First-principles data

| crystal | space group | system | method | remark | result | experiment |
|---|---|---|---|---|---|---|
| Li3VSe4 | P-43m | - | M11-L | - | electron effective mass 3.12 mₑ | - |
| triclinic Pt4Sc4Mg3Li | P-1 | - | LDA | - | computed bandgap energy 0.0 eV | - |
| rhombohedral AgCl3 | R-3m | - | PET-MAD-S 1.6 (machine-learned potential) | - | volume 27 Å³ per atom | - |
| orthorhombic In5Sb3Se3 | Pmm2 | - | HSE06 | - | computed Eg^dir 0.565 eV | - |
| monoclinic ordered MoS0.5SeTe0.5 | Pm | - | HISS | - | computed bandgap energy 1.4 eV | - |
| orthorhombic MgCaBaTe3 | Cmcm | +1.5% (100) biaxial strain | r2SCAN | - | maximum distance from Ba to its first-shell neighbors 3.597 Å; (100) out-of-plane strain -0.805 % | - |
| orthorhombic CsPSSe2 | Immm | uniaxial strain ε = +0.8% along [100] | MS1 | - | elastic strain energy 0.081 meV per atom; uniaxial stress σ (positive in tension) 0.135 GPa | - |
| tetragonal Ga2InP3 | I-4m2 | - | PBEsol | - | lowest Γ-point phonon frequency excluding acoustic modes (imaginary reported as negative) 71.44 cm^-1; Tr(κL)/3 at 300 K 45.16 W m⁻¹ K⁻¹; κL perpendicular to c at 300 K 51.09 W m⁻¹ K⁻¹; average lattice thermal conductivity of the isotopically pure crystal at 300 K 47.22 W m⁻¹ K⁻¹ | - |
| monoclinic ordered Cd0.6Zn0.4S0.2Te0.8 | Cm | -3.6% (010) biaxial strain | HSE06 | - | lowest Γ-point phonon frequency excluding acoustic modes (imaginary reported as negative) 32.31 cm^-1 | - |
| cubic Ag3Cu | Pm-3m | at the lattice parameters of PdAg3 | WC | - | computed bandgap energy 0.0 eV | - |
| Ga5Al2SbAs6 | R3m | +3% uniaxial strain along [11-20] | MACE-MPA-0 (machine-learned potential) | - | volume 25 Å³ per atom | - |
| tetragonal K2Rb2OBr2 | I4/mmm | - | LC-ωPBE | - | computed Eg^dir 7.381 eV | - |
| hexagonal NiHf6Ge2 | P-62m | uniaxial strain ε = +1% along [0001] | r2SCAN | - | mean transverse strain ε_trans -0.363 % | - |
| alpha-cristobalite GeO2 | - | - | PBEsol | without LO-TO splitting | maximum zone-center phonon frequency (no LO-TO splitting) 909 cm^-1 | GeO2 (rutile, P42/mnm): highest zone-centre phonon = 870 cm⁻¹ (B2g Raman) |
| tetragonal Ni2CoPtSi2 | P4mm | - | r2SCAN | doubtful: a missing or small moment may come from starting with too little spin, or none; without LO-TO splitting | maximum zone-center phonon frequency (no LO-TO splitting) 489 cm^-1 | - |
| rhombohedral BiIn2S | R-3m | - | HSE06 | doubtful: it relaxed to a cell whose proportions differ from the given one's by over 8% | computed bandgap energy 0.0 eV | - |
| cubic Sc3YP4 | Pm-3m | - | vdW-DF3-opt1 | - | bulk modulus B 99 GPa | - |
| cubic AlNiGe | F-43m | at p = 12 GPa | r2SCAN | - | DOS near EF (about ±0.2 eV) 0.308 states/eV per atom; mean magnitude of the group velocity on the Fermi surface 9.535 10⁵ m/s | - |
| trigonal AlGa5Sb6 | P31m | - | PET-OMat-S+D3(BJ) (machine-learned potential) | without LO-TO splitting | maximum zone-center phonon frequency (no LO-TO splitting) 307 cm^-1 | - |
| tetragonal Cu5Zn | P4/mmm | - | PBEsol | - | c-axis resistivity scaling figure of merit (ρ0λ) 8.236 10⁻¹⁶ Ω m² | - |
| orthorhombic LiPdSc2 | Immm | - | SevenNet-0 (machine-learned potential) | - | volume 19 Å³ per atom | - |
| AlB3N3Sb | R3m | - | MS-PBEl | - | formation energy from the elements -0.1 eV atom⁻¹ | - |
| Tl2MgSiS4 | I-42m | on the lattice of K2MgSiS4 | PET-OMAD-S (machine-learned potential) | - | lowest Γ-point phonon frequency excluding acoustic modes (imaginary reported as negative) 23.19 cm^-1 | - |
| WMo2S2Se4 | Cm | -1.2% uniaxial strain along [010] | r²SCAN+D3(BJ) | - | computed bandgap energy 1.1 eV | - |